compound, space group, case, functional, remark, result
IGZO, "P2/m, monoclinic", "substitutional W impurity at the In site paired with a substitutional Hf impurity at the In site, ordered alloy structure", PBE0, Hf_In–W_In(+4) may not be converged, transition level above valence band (+4/+3) 2.25 eV
copper chromium diselenide, "R3m, rhombohedral", "(101̄1) facet, top layer Se, then Cu", r2SCAN, -, work function 5.10 eV
K₃BAs₂, "C2/c, monoclinic", "B vacancy, at the allowed chemical potentials that minimize its formation energy", r2SCAN+rVV10 with HSE06 band edges, -, formation energy with Fermi level at valence band top (charge +1) -0.09 eV; formation energy with Fermi level at valence band top (charge 0) 0.00 eV; formation energy with Fermi level at valence band top (charge -1) 1.67 eV; formation energy with Fermi level at valence band top (charge -2) 4.39 eV
(H3O)2ZrF6, C2/c, "(11-2) surface, ending in F over F, H and F, from the bulk band edges", HSE06, -, electron affinity 2.14 eV
bixbyite yttrium oxide, -, O vacancy paired with a substitutional F impurity at the O site, HSE06, -, transition level above valence band (+3/+2) 2.80 eV; transition level below conduction band (+3/+2) 2.86 eV; transition level above valence band (+2/+1) 3.87 eV; transition level below conduction band (+2/+1) 1.79 eV; transition level above valence band (+1/0) 5.01 eV; transition level below conduction band (+1/0) 0.65 eV
BaZrGeO₅, "C2/c, monoclinic", "(100) facet, top layer O, then O and BaZrGeO, from the bulk band edges", HSE06, -, ionization energy 7.23 eV
Ru2Ge3, P-4c2, "(100) surface, ending in half a plane of Ge over Ge and 2 Ru, from the bulk band edges", r2SCAN, -, ionization energy 4.55 eV
Li(O₂)₄, "P2/m, monoclinic", "(011) facet, top layer O, then O, O, O, O and Li", r2SCAN+rVV10, -, work function 5.17 eV
Ag₂B₂SeS₃, "C2, monoclinic", "S on the Se site, at the allowed chemical potentials that minimize its formation energy", r2SCAN with HSE06 band edges, "further charges may be stable; Its formation energy is below zero at every Fermi level, so either the crystal takes up this defect in bulk, or a competing phase that would limit it isn't listed", formation energy with Fermi level in mid gap -0.22 eV
rubidium diuranate, "P2₁/c, monoclinic", "(010) facet, top layer 2 O, then RbUO", r2SCAN, -, outer atoms move out from slab middle (O) -0.03 Å
HfSiO4, I41/amd, Al on Si's site next to N on O's site, HSE06, the host may rearrange around Al_Si–N_O(+2), metastable transition level above valence band (+2/+1) 2.90 eV; metastable transition level below conduction band (+2/+1) 4.34 eV
double perovskite Ba₂ScSbO₆, -, Sb on the Sc site, r2SCAN with HSE06 band edges, further charges may be stable, zero phonon line (hole capture at charge 0) 2.72 eV; relaxation energy (hole capture at charge 0) 0.91 eV; mean phonon energy (hole capture at charge 0) 76 meV; lower bound on the Huang Rhys factor (hole capture at charge 0) 11.9; classical barrier to nonradiative capture (hole capture at charge 0) 0.91 eV; emission peak if radiative (hole capture at charge 0) 1.81 eV